Formula & Space group & Functional & Remark & Result \\
\hline
CaGe2S3 & I4/mmm & PBEsol & doubtful & orientationally averaged electronic relative permittivity ε$_{r}$,∞ 20.46; polarization-averaged long-wavelength refractive index 4.523 \\
Zn$_{3}$BeS$_{4}$ & P-43m & AK13 & - & orientationally averaged electronic relative permittivity ε$_{r}$,∞ 4.767; polarization-averaged long-wavelength refractive index 2.183; Δn (n$_{e}$ − n$_{o}$) 0.000 \\
anti-CdCl2-type Cs$_{2}$O & R-3m & LDA & - & orientationally averaged electronic relative permittivity ε$_{r}$,∞ 4.764; polarization-averaged long-wavelength refractive index 2.183; lowest optical phonon frequency at Γ (imaginary shown as negative) 54.48 cm-1 \\
ULi$_{6}$O$_{6}$ & R-3m & PBEsol & - & orientationally averaged electronic relative permittivity ε$_{r}$,∞ 3.211; polarization-averaged long-wavelength refractive index 1.792; Δn (n$_{e}$ − n$_{o}$) -0.067; lowest optical phonon frequency at Γ (imaginary shown as negative) 37.78 cm-1 \\